Calculated properties

Formula	Space group	Theory	Result
monoclinic PtNiSr$_{2}$O$_{6}$	C2/m	r2SCAN+U	unsigned on-site spin magnetic moment (Ni, w/ SOC) 1.71 μ_B; unsigned on-site spin magnetic moment (Pt, w/ SOC) 0.52 μ_B; unsigned on-site spin magnetic moment (O, w/ SOC) 0.17 μ_B; net spin moment with SOC 3.56 μB per formula unit
tetragonal IrNbTi$_{2}$	P4$_{2}$/mmc	r2SCAN meta-GGA	unsigned on-site spin magnetic moment (Ti, w/ SOC) 0.34 μ_B
rhombohedral PtPdF$_{6}$	R$\bar{3}$	r2SCAN meta-GGA	unsigned on-site spin magnetic moment (Pd, w/ SOC) 1.38 μ_B; net spin moment with SOC 1.98 μB per formula unit
tetragonal PuFr$_{2}$O$_{4}$	I4/mmm	r2SCAN meta-GGA	unsigned on-site spin magnetic moment (Pu, w/ SOC) 1.78 μ_B
monoclinic UAc$_{2}$Cs$_{3}$S$_{6}$	C2/m	r2SCAN+rVV10	unsigned on-site spin magnetic moment (U, w/ SOC) 2.48 μ_B
tetragonal EuCsI$_{3}$	P4/mbm	r2SCAN+rVV10	unsigned on-site spin magnetic moment (Eu, w/ SOC) 6.90 μ_B
monoclinic CrCuBaTe$_{3}$	P2$_{1}$/m	r2SCAN+rVV10	unsigned on-site spin magnetic moment (Cr, w/ SOC) 3.20 μ_B
CsAgBiF6	P1	r2SCAN meta-GGA	unsigned on-site spin magnetic moment (Ag, w/ SOC) 0.54 μ_B
UGa2	P6/mmm	r2SCAN meta-GGA	unsigned on-site spin magnetic moment (U, w/ SOC) 2.38 μ_B
rhombohedral PaEuN$_{2}$	R$\bar{3}$m	r2SCAN meta-GGA	unsigned on-site spin magnetic moment (Eu, w/ SOC) 6.68 μ_B
rhombohedral Ga$_{2}$HgCsBr$_{8}$	R$\bar{3}$	r2SCAN+rVV10	unsigned on-site spin magnetic moment (Hg, w/ SOC) 0.39 μ_B
rhombohedral Pu$_{3}$NpK$_{3}$S$_{8}$	R$\bar{3}$m	r2SCAN+rVV10	unsigned on-site spin magnetic moment (Np, w/ SOC) 3.02 μ_B; unsigned on-site spin magnetic moment (Pu, w/ SOC) 4.51 μ_B; net spin moment with SOC 17.44 μB per formula unit
tetragonal Pt$_{3}$MnSr$_{2}$Ge$_{4}$	P$\bar{4}$m2	r2SCAN meta-GGA	unsigned on-site spin magnetic moment (Mn, w/ SOC) 3.80 μ_B; net spin moment with SOC 3.55 μB per formula unit
monoclinic Ce$_{5}$CmN$_{6}$	C2/m	r2SCAN meta-GGA	unsigned on-site spin magnetic moment (Ce, w/ SOC) 0.53 μ_B; Cm spin moment magnitude (with SOC) 6.28 μ_B; net spin moment with SOC 3.61 μB per formula unit
Tl3BiNp2O9	P-3m1	r2SCAN+U	unsigned on-site spin magnetic moment (Np, w/ SOC) 1.02 μ_B
trigonal Mn$_{2}$PbKBr$_{8}$	P$\bar{3}$	r2SCAN+U+rVV10	unsigned on-site spin magnetic moment (Mn, w/ SOC) 4.31 μ_B; net spin moment with SOC 9.02 μB per formula unit